Xe (space group #194), at 3 GPa by r2SCAN+D3(BJ) -> calculated electronic band gap 7.2 eV; vs observed: Xe (solid, Fm-3m) at ambient pressure: band gap 9.3 eV (55 K)
Nb2La2SrO9 (space group #139) by HSE06 -> formation energy per atom -3.2 eV/atom
Ga2MgTe4 (space group #5) by r2SCAN -> ρ_calc 4.903 g/cc, average nearest-neighbor distance 2.663 Å
Au3Ta (space group #139) by PBEsol -> density of states within about 0.2 eV of the Fermi energy 0.367 states/eV per atom, average band velocity magnitude at E_F 5.493 10⁵ m/s, arithmetic mean of the Voigt and Reuss shear moduli 57.02 GPa, E_VRH 156.8 GPa, C11 273.7 GPa, C12 152.4 GPa
alpha-WO3 (space group #129), +2.25% shear strain between [100] and [001] by r2SCAN (remark: doubtful) -> direction-averaged hole mass m_h (harmonic mean) 1.616 m₀
Ni2TaP2 (space group #164) by r2SCAN -> length of lattice vector a 3.665 Å, unit-cell parameter c 5.755 Å, ρ_calc 8.937 g/cc, average nearest-neighbor distance 2.256 Å
HgCa4Te4S (space group #71) by r2SCAN -> volume 30 Å³ per atom
Pd5Co3 (space group #123), -3% biaxial strain in the (001) plane by PBEsol -> relative change in the (001) interplanar spacing 3.554 %
Li2O (space group #136) by PBEsol -> C13 38.24 GPa, C33 187.2 GPa, C44 56.30 GPa, Hill-averaged Poisson ratio 0.312
InLuGe2O7 (space group C2/m) by MACE-MPA-0 (machine-learned potential) (remark: without LO-TO splitting) -> top zone-centre optical mode 886 cm-1
Fe3Al3Si (space group R-3m) by optB86b-vdW -> density of states within about 0.2 eV of the Fermi energy 0.735 states/eV per atom
IrLa2O5 (space group #87), at 10 GPa by PBEsol -> volume 14 Å³ per atom